Calculated properties

T-phase (P42/nmc) Hf0.5Zr0.5O2 (100) film with 8 layers of metal ions and vacuum on both sides, 3.6 × 3.6 × 5.2 Å cell setting, Hf/Zr ordered in alternate layers, substitutional NH on 1 O site(s) per 37 Å² of each surface by HSE06 on r2SCAN+rVV10 geometries (remark: this method missed its lab check; it may have no barrier to the lower form; sensitive to the arrangement of H; only metastable; the k-mesh can miss a band edge) => ionisation energy (from the bulk band edge, mean of both faces) 7.19 eV